Computed values

1. Zr3GeO8 (I-42m), under an applied pressure of 4.5 GPa: GGA-PBEsol theoretical smallest direct gap 4.248 eV
2. Ba4SiGe3 (Cm), uniaxial strain ε = +0.8% along [010]: MACE-MPA-0 (machine-learned potential) energy relative to the unstrained cell 0.286 meV/atom, uniaxial stress, positive in tension 0.342 GPa
3. Cd2Ti2SnO8 (C2/m): r2SCAN+rVV10 formation energy -2.40 eV/atom
4. Al2Se3S2 (Cm): HSE volume 24.1 Å³/atom
5. CsRbMg2SbP (P-3m1): PET-OMat-S (machine-learned potential) formation energy -0.42 eV/atom
6. K4InBrCl4 (Cm), +2.4% biaxial strain parallel to (001): r²SCAN hole mass (harmonic mean over directions) 1.091 m_e, energy relative to the unstrained cell 3.416 meV/atom, mean in-plane stress, positive in tension 0.771 GPa
7. Mn3Cu2IrSi6 (C2/m): r2SCAN+rVV10 density of states within about 0.4 eV of the Fermi level 0.451 states/eV per atom
8. double perovskite Ba2UZnO6: GGA-PBEsol volume 14.5 Å³/atom